Computed values

[DFT-r2SCAN] ordered Nb3Mo0.25W0.75 in #139, +1% equibiaxial strain in (001): density of states within about 0.4 eV of the Fermi level = 1.082 states/eV per atom, energy relative to the unstrained cell = 2.676 meV/atom, mean in-plane stress, positive in tension = 2.433 GPa
[DFT-HSE06] SnCd3Se4 in #69: density of states within about 0.4 eV of the Fermi level = 0.103 states/eV per atom
[DFT (LDA)] ScZr3Cu4 in #123: density of states within about 0.4 eV of the Fermi level = 1.087 states/eV per atom
[DFT-PBEsol] RhSn4 in #152, external pressure of 2 GPa: density of states within about 0.4 eV of the Fermi level = 0.328 states/eV per atom